DFT results

At the DFT-LDA level, a two-dimensional structure of Ta2Te3 shows a work function of 4.68 eV.

According to DFT (PBEsol), a (010)-oriented Ni5Ru surface [Pmmn, #59] (7.5 Å thick layer) has a work function of 4.96 eV.

According to DFT-LDA, a (101)-oriented Ga6Y surface [P4/nbm, #125] (4.6 Å thick layer) has a work function of 4.58 eV.

At the DFT (r2SCAN) level, the (11-20) surface of IrPtTe6 [R-3] (13.1 Å film) shows a work function of 4.63 eV.